Simulation summary

Compound	Symmetry	Method	Result
Ba3Zn2In4	C2/m	r²SCAN	interband imaginary permittivity ε″ at 0.5 eV 23; interband imaginary permittivity ε″ at 0.75 eV 26; interband imaginary permittivity ε″ at 1 eV 45; interband imaginary permittivity ε″ at 1.25 eV 41; interband imaginary permittivity ε″ at 1.5 eV 29; interband imaginary permittivity ε″ at 2 eV 20
C2 Co1 Fe1 Li6 O14 P2	#6	r²SCAN+U	energy above the ground-state hull 52 meV per atom; volumetric mass density 2.94 g/cm3
Fe1 In3 Na4 O8	#166	r²SCAN+U	magnetic moment 0.00 μ_B/atom
Co2 Sc1 Si3	#12	r²SCAN	Sc 3d PDOS at EF (states/eV/Sc atom) 0.37; Co 3d PDOS at EF (states/eV/Co atom) 0.36; Si 3p PDOS at EF (states/eV/Si atom) 0.12
Ni1 S3 Sn1 Zr1	#63	r²SCAN+rVV10	plasma energy ħω_p 0.43 eV; RMS Fermi velocity 1.61 ×10⁵ m/s; ρλ 471 ×10⁻¹⁶ Ω m²; smallest principal plasma frequency 0.21 eV; ωp,max 0.57 eV; product of resistivity and electron mean free path along the most favourable axis 277 ×10⁻¹⁶ Ω m²
CaNi2P4	I4/mmm	r²SCAN	bulk modulus B0 116 GPa
Ag3Cr(NH3)6(CN)6·2H2O	P-1	r²SCAN+rVV10	magnetization 0.076 T
As2 K2 Na1 Sn1	#72	r²SCAN+rVV10	principal component of the electric field gradient at the potassium site -0.68 ×10²¹ V/m²; K quadrupolar asymmetry parameter ηQ 0.73; unsigned quadrupole coupling constant (QCC) of K 0.989 MHz; maximum potassium nuclear quadrupole resonance (NQR) frequency 0.537 MHz; principal component of the electric field gradient at the sodium site 0.46 ×10²¹ V/m²; Na quadrupolar asymmetry parameter ηQ 0.06
ThCr2B6	Immm	r²SCAN	first-neighbor distance r(B–B) 1.76 Å; nearest-neighbour bond length d(Cr–B) 2.13 Å; nearest-neighbour bond length d(Th–B) 2.82 Å
Ag2 Ga1 In1 Sc4	#166	r²SCAN	Ga quadrupolar asymmetry parameter ηQ 0.00; unsigned quadrupole coupling constant (QCC) of Ga 1.71 MHz; maximum gallium nuclear quadrupole resonance (NQR) frequency 0.857 MHz
Ba2MgIn3	Cm	r²SCAN	elastic stiffness C11 61.6 GPa; elastic stiffness C12 17.2 GPa; elastic stiffness C13 14.2 GPa; elastic stiffness C22 66.3 GPa; elastic stiffness C23 18.7 GPa; elastic stiffness C33 57.8 GPa
Au1 Ba3 Pd8	#160	r²SCAN	plasma energy ħω_p 2.88 eV; RMS Fermi velocity 3.27 ×10⁵ m/s; ρλ 20.0 ×10⁻¹⁶ Ω m²; smallest principal plasma frequency 2.70 eV; ωp,max 2.96 eV; product of resistivity and electron mean free path along the most favourable axis 19.1 ×10⁻¹⁶ Ω m²